{"compound": "Ni2PdPt3Fe2", "space_group": "Pmm2", "method": "r²SCAN", "density of states within about 0.4 eV of the Fermi level [states/eV per atom]": 0.652, "spin polarisation near the Fermi level [%]": -49.66, "largest spin moment on one atom [μB]": 3.453}
{"compound": "HfZrTaNbS8", "space_group": "Pm", "system": "2 + 2 superlattice", "method": "LDA", "density of states within about 0.4 eV of the Fermi level [states/eV per atom]": 0.373}
{"compound": "MnFeNi", "space_group": "I4mm", "method": "PBEsol", "remark": "doubtful", "density of states within about 0.4 eV of the Fermi level [states/eV per atom]": 1.310, "spin polarisation near the Fermi level [%]": -15.96, "largest spin moment on one atom [μB]": 1.634}
{"compound": "A15 IrNb3", "method": "PBE", "density of states within about 0.4 eV of the Fermi level [states/eV per atom]": 0.753}